First-principles data

PBEsol on HSE06 geometries predicts that the Ag_Zn–Si_Zn center in zincite (zinc oxide) (charge +2, spin 1/2, about C1 symmetry, nucleus: Zn with 4 O at 1.94 to 2.13 Å, 3.39 Å from the atom with the most spin) has a quadrupole coupling eQVzz/h of ⁶⁷Zn of 20.5 MHz and a net spin on the atom (in its Voronoi cell) of 0.009 electrons.